{"formula": "unsupported 4-cation-layer slab model of the rutile (P42/mnm) GeO₂ (110) surface", "case": "biaxial strain ε = -2%, bare surfaces", "xc": "one-shot HSE06 on r2SCAN+rVV10 orbitals and geometries", "remark": "not checked against measurements; the k-mesh can miss a band edge", "ionisation energy (mean of both faces) [eV]": 9.28, "electron affinity (mean of both faces) [eV]": 5.47, "computed band gap (counting any surface states) [eV]": 3.81}
{"formula": "the reaction Ru(C6H6)(chd)(g) + 5 CH3CH(CH3)OH(g) → Ru(s) + 5 CH3C(CH3)O(g) + 6 C2H4(g)", "case": "chd: 1,3-cyclohexadiene", "xc": "rev-vdW-DF2", "remark": "this method missed its lab check, putting depositions too far uphill", "electronic reaction energy [eV]": 4.04, "reaction free energy with each gas at 1 bar (200 °C) [eV]": -1.16, "reaction free energy with each gas at 1 bar (300 °C) [eV]": -2.11, "reaction free energy with each gas at 1 bar (400 °C) [eV]": -3.05}
{"formula": "gaseous Si(NH2)(OMe)3⁺", "case": "doublet, cation of: aminotrimethoxysilane", "xc": "ωB97X-D3(BJ)", "largest O-Si-O angle [degrees]": 120}
{"formula": "amorphous mixed oxide of indium, gallium and zinc in the atomic proportions 2:1:2", "case": "Ga atom (neighbours O at 1.91, 1.93, 2.03 and 2.04 Å; H at 1.75 Å; nearest metal In at 2.95 Å; 1.58 Å from the defect) at an O vacancy holding one H (charge 0; as H on metal; the missing O was bonded to 2 In and 1 Ga; nearest metals Ga at 1.6 Å, In at 1.8 Å, In at 3.2 Å, Ga at 3.2 Å and Zn at 3.5 Å)", "xc": "r2SCAN", "remark": "not checked against measurements; a learned potential made the glass; this method's Ga and In couplings were 30 to 70% too small in two measured radicals; the isotropic part lacks core polarization; this form is never the stable one in HSE06", "isotropic ⁶⁹Ga hyperfine coupling [MHz]": -64.0, "principal ⁶⁹Ga hyperfine value (smallest in size) [MHz]": -38.0, "principal ⁶⁹Ga hyperfine value (middle in size) [MHz]": -76.0, "principal ⁶⁹Ga hyperfine value (largest in size) [MHz]": -77.0}